AlB3N3P [Cm], +3% biaxial strain in the (001) plane by DFT-PBEsol (remark: doubtful) -> directionally averaged hole effective mass (harmonic mean) 0.418 mₑ
BaSrF4 [P4/nmm] by DFT-PBEsol (remark: doubtful) -> directionally averaged hole effective mass (harmonic mean) 3.438 mₑ
PbTeO3 [P2_1/m], -1% uniaxial strain along [010] by DFT-PBEsol -> directionally averaged hole effective mass (harmonic mean) 1.141 mₑ
HfSeS [P-3m1], +3% biaxial strain in the (0001) plane by optB88-vdW -> directionally averaged hole effective mass (harmonic mean) 0.296 mₑ, strain energy per atom 19.90 meV per atom, average in-plane stress (tensile positive) 4.287 GPa
MgZn3O4 [P3m1], +1.6% uniaxial strain along [1-100] by DFT (LDA) -> directionally averaged hole effective mass (harmonic mean) 0.658 mₑ, strain energy per atom 1.106 meV per atom, uniaxial stress (+ tensile, − compressive) 2.050 GPa
RbNa5S6 [Amm2], +3% biaxial strain in the (010) plane, other dimensions held by DFT (LDA) -> directionally averaged hole effective mass (harmonic mean) 1.212 mₑ, strain energy per atom 6.657 meV per atom, average in-plane stress (tensile positive) 1.712 GPa
Pb8S3Se5 [Pm], -0.8% biaxial strain in the (001) plane by mBJ (remark: doubtful) -> directionally averaged hole effective mass (harmonic mean) 0.172 mₑ
ordered Sn0.5Si0.5O2 [Pnc2] by AM05 -> directionally averaged hole effective mass (harmonic mean) 1.874 mₑ